Computed values

CdGa4Sb4S in R3m, temperature: 900, bands: hse06, doping: 19 / Boltzmann transport with scattering in proportion to the density of states (r²SCAN's bands fitted to HSE06's, with spin-orbit coupling) / thermoelectric power for 10¹⁹ electrons/cm³ at 900 K in the DOS scattering model: -68 uV/K / S (p = 10¹⁹ cm⁻³, T = 900 K, 1/τ ∝ DOS): 175 uV/K